* NbRuMo2 (P4/mmm): DFT-PBEsol density of states within about 0.2 eV of the Fermi level 1.032 states/eV per atom, mean Fermi velocity 3.831 10⁵ m/s, shear modulus (Hill average) 94.15 GPa, Young's modulus (Hill average) 252.4 GPa, elastic constant C11 383.7 GPa, elastic constant C12 195.9 GPa
* NbRuNiAl (I-4m2), at 8 GPa: rSCAN density of states within about 0.2 eV of the Fermi level 0.566 states/eV per atom, mean Fermi velocity 2.480 10⁵ m/s
* ScIr2Al3 (P6/mmm): HSEsol density of states within about 0.2 eV of the Fermi level 0.459 states/eV per atom
* Au4SnSb (P4/mmm): DFT (r2SCAN) density of states within about 0.2 eV of the Fermi level 0.299 states/eV per atom
* TaTi3C2N2 (P4/mmm), on the lattice of HfTi3C2N2: DFT-PBEsol density of states within about 0.2 eV of the Fermi level 0.363 states/eV per atom
* Hf2RhAu3 (P4mm), -0.5% uniaxial strain along [110]: TM density of states within about 0.2 eV of the Fermi level 0.474 states/eV per atom, energy relative to the unstrained cell 0.433 meV/atom, uniaxial stress, positive in tension -1.429 GPa
* Au6LiAg (Cmmm), +1.5% uniaxial strain along [010]: DFT-PBEsol density of states within about 0.2 eV of the Fermi level 0.257 states/eV per atom, energy relative to the unstrained cell 0.713 meV/atom, uniaxial stress, positive in tension 1.037 GPa
* Sr2AuAl (R3m): HISS+SOC density of states within about 0.2 eV of the Fermi level 0.612 states/eV per atom, mean Fermi velocity 4.607 10⁵ m/s
* CaMgZn2Al (I-4m2): HSE03 density of states within about 0.2 eV of the Fermi level 0.428 states/eV per atom
* Nb3B4 (Immm), +3% shear strain between [010] and [001]: optPBE-vdW density of states within about 0.2 eV of the Fermi level 0.315 states/eV per atom, energy relative to the unstrained cell 6.572 meV/atom, shear stress 6.601 GPa
* ordered AuBr1.5Cl0.5 (Pm): r2SCAN+rVV10 density of states within about 0.2 eV of the Fermi level 0.738 states/eV per atom
* Cd2LaZn3 (P6/mmm): MS2 density of states within about 0.2 eV of the Fermi level 0.407 states/eV per atom
* AuZn (P2_13): hybrid DFT (HSE06) (remark: doubtful: the k-mesh, or the interpolation on it, may be too coarse) density of states within about 0.2 eV of the Fermi level 0.198 states/eV per atom
* TaNi2Si2 (I4/mmm): DFT (r2SCAN) density of states within about 0.2 eV of the Fermi level 0.459 states/eV per atom
* Mn6N (P-31m), -1.6% biaxial strain in the (0001) plane: DFT (r2SCAN) density of states within about 0.2 eV of the Fermi level 1.010 states/eV per atom, energy relative to the unstrained cell 8.726 meV/atom, mean in-plane stress, positive in tension -9.093 GPa
* LaAuIn5 (P4/mmm): DFT (LDA) density of states within about 0.2 eV of the Fermi level 0.418 states/eV per atom
* WAlO4 (Cmmm), -4.5% uniaxial strain along [001]: DFT-PBEsol density of states within about 0.2 eV of the Fermi level 0.195 states/eV per atom, energy relative to the unstrained cell 27.15 meV/atom, uniaxial stress, positive in tension -20.49 GPa
* Sc4GeSe2Te (P2/m): optB88-vdW density of states within about 0.2 eV of the Fermi level 0.452 states/eV per atom
* GeSiC (Imm2): rMS-RPBEl density of states within about 0.2 eV of the Fermi level 0.052 states/eV per atom
* tin monoselenide (SnSe) (P3m1), on the lattice of SnS: LAK density of states within about 0.2 eV of the Fermi level 0.084 states/eV per atom
* CdRuPdIn (F-43m), on the lattice of MgRuPdIn: hybrid DFT (HSE06) density of states within about 0.2 eV of the Fermi level 0.334 states/eV per atom, mean Fermi velocity 6.624 10⁵ m/s
* Ta2Si (P4/nmm): DFT-PBEsol density of states within about 0.2 eV of the Fermi level 0.488 states/eV per atom, Drude plasma energy (mean over directions) 4.804 eV, Drude plasma energy (in the basal plane) 5.184 eV, resistivity times mean free path, ρλ (mean over directions) 12.13 10⁻¹⁶ Ω m², resistivity times mean free path, ρλ (in the basal plane) 10.99 10⁻¹⁶ Ω m²
* LaPdGaAl2 (Imm2): mBEEF density of states within about 0.2 eV of the Fermi level 0.456 states/eV per atom
* W3Rh (Pm-3m): hybrid DFT (HSE06) density of states within about 0.2 eV of the Fermi level 0.803 states/eV per atom, mean Fermi velocity 6.578 10⁵ m/s
* BaAgAl2 (R-3m): AM05 density of states within about 0.2 eV of the Fermi level 0.805 states/eV per atom, mean Fermi velocity 4.059 10⁵ m/s
* HfTiSe2Te2 (P3m1), +2% biaxial strain in the (0001) plane: optB88-vdW density of states within about 0.2 eV of the Fermi level 0.287 states/eV per atom, energy relative to the unstrained cell 6.519 meV/atom, mean in-plane stress, positive in tension 2.010 GPa
* CaLu2Au3 (P4/mmm): rSCAN density of states within about 0.2 eV of the Fermi level 0.568 states/eV per atom
* WZr3C4 (Amm2): DFT-PBEsol density of states within about 0.2 eV of the Fermi level 0.456 states/eV per atom, shear modulus (Hill average) 53.45 GPa, Young's modulus (Hill average) 145.9 GPa, Poisson's ratio (Hill average) 0.365, longitudinal speed of sound in a polycrystal 6.009 km/s, transverse speed of sound in a polycrystal 2.774 km/s
* titanium digermanide (TiGe2) (P6_222): PBEsol+SOC density of states within about 0.2 eV of the Fermi level 0.461 states/eV per atom
* ordered Sn0.25Ge0.75 (P-4m2): DFT-PBEsol density of states within about 0.2 eV of the Fermi level 0.057 states/eV per atom
* YTaN2 (P6_3/mmc): hybrid DFT (HSE06) density of states within about 0.2 eV of the Fermi level 0.016 states/eV per atom, shear modulus (Hill average) 184.8 GPa, Young's modulus (Hill average) 450.9 GPa, elastic constant C11 502.3 GPa, elastic constant C12 147.5 GPa, elastic constant C13 139.9 GPa
* CaAgCuSi2 (I-4m2), at 1.5 GPa: DFT-PBEsol density of states within about 0.2 eV of the Fermi level 0.279 states/eV per atom